{"compound": "monoclinic palladium zinc silicide (Pd2ZnSi)", "space_group": "P21, No. 4", "system": "(20-1) slab", "method": "DFT-r2SCAN", "specific surface energy [J/m2]": 1.3}
{"compound": "hexagonal zirconium rhenium silicide (ZrReSi)", "space_group": "P-62m, No. 189", "system": "(10-11) slab", "method": "DFT-r2SCAN", "specific surface energy [J/m2]": 2.9}
{"compound": "triclinic MoAs2Se (103)", "space_group": "P-1, No. 2", "method": "r2SCAN+rVV10", "specific surface energy [J/m2]": 0.8}
{"compound": "rhombohedral indium selenide (In3Se2)", "space_group": "R-3m, No. 166", "system": "(10-17) slab", "method": "r2SCAN+rVV10", "specific surface energy [J/m2]": 0.4}
{"compound": "tetragonal ruthenium rhodium germanide (RuRhGe3)", "space_group": "P-4c2, No. 116", "system": "(113) slab", "method": "DFT-r2SCAN", "remark": "perhaps lowered by a distortion", "specific surface energy [J/m2]": 0.8}
{"compound": "orthorhombic sodium nickel gallium oxide (NaNi2GaO6)", "space_group": "Pmm2, No. 25", "system": "(010) slab, no spin", "method": "r2SCAN+U+rVV10", "specific surface energy [J/m2]": 0.2}
{"compound": "Ag4Cd2Al3", "space_group": "P63/mmc", "system": "(0001) surface", "method": "DFT-r2SCAN", "specific surface energy [J/m2]": 0.5}
{"compound": "hexagonal Ba-Pt-Au compound BaPtAu4 (30-31)", "space_group": "P-6m2, No. 187", "method": "DFT-r2SCAN", "specific surface energy [J/m2]": 0.9}
{"compound": "Co2OsGe2As4", "space_group": "P21/c", "system": "(010) surface, no spin", "method": "DFT-r2SCAN", "specific surface energy [J/m2]": 1.4}
{"compound": "orthorhombic ordered Ge0.5Si0.5 (110)", "space_group": "Pnma, No. 62", "method": "r2SCAN+rVV10", "specific surface energy [J/m2]": 1.5}
{"compound": "δ′-Ti2N", "space_group": "I41/amd", "system": "(100) surface", "method": "DFT-r2SCAN", "specific surface energy [J/m2]": 2.0}
{"compound": "B20 RhSi (100)", "space_group": "P213, No. 198", "method": "DFT-r2SCAN", "specific surface energy [J/m2]": 1.5}